Simulation summary

crystal; space group; functional; heat of formation [eV atom⁻¹]
Zr2TcIn; P4/mmm; r2SCAN+rVV10; -0.47
Ca3CuNi4(SO4)8; P-1, triclinic; r2SCAN+U; -1.83
Pr3BiO4Br4; P4mm, tetragonal; DFT (r2SCAN); -2.69
InTe3; P21/m, monoclinic; DFT (r2SCAN); -0.18
La7Ir3; P63mc, hexagonal; DFT (r2SCAN); -0.64
SrBe2N2; I4/mcm, tetragonal; hybrid DFT (HSE06); -1.10
SmHO; F-43m, cubic; DFT (r2SCAN); -2.42
NaAsS2; R-3; DFT (r2SCAN); -0.70